crystal  space group  system  theory  remark  result
La2O3 (lanthanum(III) oxide)  P-3m1, no. 164  lattice fixed to that of Y2O3  DFT-PBE  without LO-TO splitting  ω_max(Γ) 510 cm-1
Sr2TlAsI2  P-6m2, no. 187  -  PET-MAD-S 1.6 (machine-learned potential)  -  volume per atom 37.9 Å^3/atom
In4AuSb5  R3m, no. 160  -  DFT (r2SCAN)  -  density of states N(E) averaged over approximately EF ± 0.2 eV 0.408 states/eV per atom
EuSrSeTe  R3m, no. 160  -  MACE-MPA-0 (machine-learned potential)  -  formation enthalpy -1.89 eV atom⁻¹